DFT results

NpAgCsS3 (Cmcm) was studied in r2SCAN+rVV10, where its me* equals 4.60 m_e.
Within r2SCAN+rVV10 shifted to the HSE06 gap, SiAs4Se8 (F-43m) is found to have a RI (long-wavelength limit) of 3.71, a high-frequency dielectric constant ε∞ of 13.8, a real refractive index (589 nm) of 4.87, an optical absorption edge at 1 μm⁻¹ (direct transitions only) of 1.76 eV, a theoretical excess of the optical onset over the energy gap of 0.73 eV and an optical absorption edge at 10 μm⁻¹ (direct transitions only) of 1.98 eV.
InMgSc (P63/mmc) was studied in r2SCAN, where its electric field gradient (EFG) Vzz at scandium nuclei equals -3.62 ×10²¹ V/m², its ηQ(Sc) equals 0.00, its absolute value of eQV_zz/h at the scandium nucleus equals 19.2 MHz, its highest-frequency Sc NQR line equals 4.12 MHz, its electric field gradient (EFG) Vzz at magnesium nuclei equals 1.36 ×10²¹ V/m² and its ηQ(Mg) equals 0.00.
ZnGaAlTe2Se2 (P1) was studied in r2SCAN+rVV10, where its stiffness coefficient c24 equals -7.8 GPa, its stiffness coefficient c25 equals 0.8 GPa, its stiffness coefficient c26 equals 0.8 GPa, its stiffness coefficient c34 equals -7.1 GPa, its stiffness coefficient c35 equals -0.7 GPa and its stiffness coefficient c36 equals 0.0 GPa.
Within r2SCAN, Ga3Zn5Ca2 (Ibam) is found to have an unscreened plasma energy of the conduction electrons of 5.52 eV, a smallest eigenvalue of the unscreened plasma frequency tensor of 5.25 eV, an energy of the lowest plasmon mode of 12.68 eV, a localized surface plasmon resonance quality factor −ε1/ε2 at 633 nm of 0.34, a solar absorptance αs (opaque) of 34 % and a T_vis of a 10 nm film of 27 %.
Y20Si12C (P2/m) was studied in r2SCAN, where its D(EF) equals 0.52 per eV per atom.
CuDyPbSe3 (Pnma) was studied in r2SCAN, where its average volume per atom equals 24.3 Å³/atom.
Ga7AuSr2 (P4mm) was studied in r2SCAN, where its ωp equals 4.74 eV, its r.m.s. Fermi speed equals 7.65 ×10⁵ m/s, its ρλ equals 17.9 ×10⁻¹⁶ Ω m², its ωp,min equals 3.39 eV, its ωp,max equals 5.29 eV and its resistivity scaling figure of merit ρλ for the best axis equals 14.6 ×10⁻¹⁶ Ω m².
GaAgLa (C2/m) was studied in r2SCAN, where its average net Bader charge per La atom equals 1.47 e, its average net Bader charge per Ag atom equals -0.82 e and its average net Bader charge per Ga atom equals -0.64 e.
Ba4FeRuO8 (Cmmm) was studied in HSE06, where its theoretical band gap Eg equals 2.18 eV.
ordered Y2Sn0.5Ge0.5Se (I-4m2) was studied in HSE06, where its theoretical band gap Eg equals 0.00 eV.
Within r2SCAN, In3Pd2NiY3 (P-62m) (remark: metallic, and in good metals electrons carry most of the heat) is found to have a Pugh's ratio B/G of 3.44, a longitudinal sound velocity of 4.12 km s⁻¹, a shear-wave speed cs of 1.89 km s⁻¹, a Debye-averaged speed of sound of 2.13 km s⁻¹, a θD of 229 K and a glass limit of κ_lat of 0.57 W/(m K).
Within r2SCAN+rVV10, Pb2CdO2Cl2 (C2/m) is found to have a mean Bader basin volume V_Bader of Pb of 24.5 Å^3, a mean Bader basin volume V_Bader of Cd of 15.2 Å^3, a mean Bader basin volume V_Bader of O of 13.7 Å^3 and a mean Bader basin volume V_Bader of Cl of 29.0 Å^3.
AgZnAl2 (R-3m) was studied in r2SCAN, where its D(EF) equals 0.26 per eV per atom.
Ba8Sr2Zn (Immm) was studied in r2SCAN, where its enthalpy of formation equals -0.02 eV/atom.
LiMn2O2(SO4)2 (P1) was studied in r2SCAN+U, where its hole mass along an axis tilted 11° from [10−1] equals 2.0 m_e, its hole mass along an axis tilted 4° from [101] equals 2.8 m_e and its mh* (⊥ ac plane) equals 42 m_e.